Computed values

MgTiTeO6 in P-31c by DFT-r2SCAN -> Te–O nearest-neighbor distance 1.92 Å, Ti–O nearest-neighbor distance 1.96 Å, Mg–O nearest-neighbor distance 2.17 Å
MnSi3V4 in I4/mcm by DFT-r2SCAN -> nearest-neighbour spacing d(Mn–Mn) 2.35 Å, nearest-neighbour spacing d(Si–Si) 2.35 Å, Mn–Si nearest-neighbor distance 2.43 Å, V–Si nearest-neighbor distance 2.47 Å
AlSc4Zn3 in R-3m by DFT-r2SCAN -> Sc–Zn nearest-neighbor distance 2.84 Å, Sc–Al nearest-neighbor distance 2.91 Å
AgBr6NaOs in P-31c by r2SCAN+rVV10 -> Os–Br nearest-neighbor distance 2.50 Å, Na–Br nearest-neighbor distance 2.84 Å, Ag–Br nearest-neighbor distance 2.85 Å
BaTm2NiO5 in Pnma by r2SCAN+U -> Ni–O nearest-neighbor distance 1.99 Å, Tm–O nearest-neighbor distance 2.26 Å, Ba–O nearest-neighbor distance 2.66 Å
C21H16O in P-1 by r2SCAN+rVV10 -> C–H nearest-neighbor distance 1.08 Å, nearest-neighbour spacing d(C–C) 1.37 Å, C–O nearest-neighbor distance 1.37 Å
Au2Ga4Zr3 in C2/m by DFT-r2SCAN -> nearest-neighbour spacing d(Ga–Ga) 2.50 Å, Au–Ga nearest-neighbor distance 2.52 Å, Zr–Ga nearest-neighbor distance 2.88 Å
Br2CeTe2 in C2/m by r2SCAN+rVV10 -> nearest-neighbour spacing d(Te–Te) 2.68 Å, Ce–Br nearest-neighbor distance 2.86 Å